DFT results

SnSi₂C₃ [Imm2]
functional: PET-OMAD-S (machine-learned potential)
formation energy: 0.56 eV/atom

Sn₂TeSe [Pmc2₁]
functional: r2SCAN+rVV10
remark: doubtful: it includes the strain energy of another functional's geometry
formation energy: -0.36 eV/atom